Computed values

tetragonal magnesium germanium arsenide (100)/hexagonal zinc oxide (10-10) was studied in r2SCAN+rVV10, where its separation work equals 1.32 J/m², its minimum atom–atom distance between film and substrate equals 1.94 Å and its interface dipole equals 0.65 eV. Within r2SCAN+rVV10, the tungsten(110)–Ti-ended titanium tin carbide (0001) interface is found to have an ideal work of separation (W_sep) of 5.08 J/m², a work of adhesion (capped at twice the metal surface energy) of 5.08 J/m², a contact angle of 73 deg and a separation between the metal and substrate slabs of 2.39 Å. Within r2SCAN+rVV10, the molybdenum(110)–La-ended lanthanum oxyorthosilicate (010) interface (remark: this method failed a lab check: a work of adhesion's change between two substrates) is found to have an ideal work of separation (W_sep) of 1.35 J/m², a work of adhesion (capped at twice the metal surface energy) of 1.35 J/m² and a contact angle of 127 deg. Within r2SCAN+rVV10, tetragonal hafnium oxide (100)/hexagonal magnesium boron nitride (10-10) is found to have a separation work of 2.00 J/m², a minimum atom–atom distance between film and substrate of 1.98 Å and an interface dipole of 0.78 eV.